Computed values

Formula & Space group & Theory & Total magnetic moment per atom [μB/atom] \\
\hline
ScZrCu2 & Cmcm & r2SCAN & 0.12 \\
Ba3PbRhO6 & R-3c & r2SCAN & 0.00 \\
Ba2LaPuO6 & P21/c & r2SCAN & 0.00 \\
Tl3CrU3S8 & R-3m & r²SCAN+rVV10 & 0.73 \\
VRu3Si2 & P4/mmm & r2SCAN & 0.19 \\
YZrCo6B4 & Pmmm & r2SCAN & 0.02 \\
Na2Cu3Ge4O12 & P-1 & r²SCAN+U & 0.05 \\
Ni2Rh3Pt & C2/m & r2SCAN & 0.71 \\
FePd8 & I4/mmm & r2SCAN & 0.70 \\
Hf4MnRu3 & Pmmm & r2SCAN & 0.01 \\
Mn6O11F & Amm2 & r²SCAN+U & 0.00 \\
LiCuPuSe3 & Cmcm & r2SCAN & 0.00 \\